Simulation summary

We ran mBEEF on the (100) surface of Sc2Cu2Zn (space group P4/mbm) (7.0 Å film) and found that its electronic DOS in a window of about ±0.2 eV centered on the Fermi energy is 0.837 states/eV per atom.